| compound | system | functional | result |
|---|---|---|---|
| aqueous [Cu(C4H4O4)(H2O)5] | octahedral, doublet, ligand bound by 1 carboxyl O; ligand, in any protonation state: succinate | B3LYP-D4/C-PCM with no outer waters | bond length from Cu to the ligand's carboxyl O 1.958 Å; shortest bond length from Cu to water 2.035 Å; longest bond length from Cu to water 2.369 Å |
| aqueous [Cu(C2H4NO2)(OH)(H2O)2] | square pyramidal, doublet, ligand bound by 1 amine N and 1 carboxyl O; ligand, in any protonation state: glycinate | B3LYP-D4/C-PCM with no outer waters | bond length from Cu to the ligand's carboxyl O 1.983 Å; bond length from Cu to the ligand's amine N 2.035 Å; bond length from Cu to hydroxide 1.900 Å; shortest bond length from Cu to water 2.086 Å; longest bond length from Cu to water 2.409 Å |
| [Cu(CHO₂)(H₂O)₅]+ in aqueous media | octahedral, doublet, ligand bound by 1 carboxyl O; ligand, in any protonation state: formate | B3LYP-D4/C-PCM with no outer waters | bond length from Cu to the ligand's carboxyl O 1.970 Å; shortest bond length from Cu to water 2.022 Å; longest bond length from Cu to water 2.365 Å |
| [Cu(C₂H₂O₂S)(H₂O)₃]⁰(aq) | square pyramidal, doublet, ligand bound by 1 carboxyl O and 1 thiol S; ligand, in any protonation state: thioglycolate | B3LYP-D4/C-PCM with no outer waters | bond length from Cu to the ligand's carboxyl O 1.955 Å; bond length from Cu to the ligand's thiol S 2.264 Å; shortest bond length from Cu to water 2.078 Å; longest bond length from Cu to water 2.361 Å |